{"formula": "KMoH₂Cl₈", "sg": "P1̄, no. 2", "xc": "r²SCAN+U+rVV10", "atomic volume [Å³/atom]": 25.6}
{"formula": "Ba₃WN₄", "sg": "Pmn2₁, no. 31", "xc": "r²SCAN", "atomic volume [Å³/atom]": 22.4}
{"formula": "Ba₃BiFe₂O₉", "sg": "P3̄m1, no. 164", "xc": "r²SCAN+U", "atomic volume [Å³/atom]": 13.5}
{"formula": "YScGa₆", "sg": "P4/mmm, no. 123", "xc": "r²SCAN", "atomic volume [Å³/atom]": 18.0}
{"formula": "Cs2(HF)(HF2)Cl", "sg": "Fmm2", "xc": "r²SCAN", "atomic volume [Å³/atom]": 21.3}
{"formula": "Ra₃Ge₂B₆O₁₆", "sg": "P1̄, no. 2", "xc": "r²SCAN", "atomic volume [Å³/atom]": 12.4}
{"formula": "SrUMoO6", "sg": "C2/c", "xc": "r²SCAN+U", "atomic volume [Å³/atom]": 15.4}
{"formula": "RbK₂CrF₆", "sg": "P2₁/c, no. 14", "xc": "r²SCAN+U", "atomic volume [Å³/atom]": 17.1}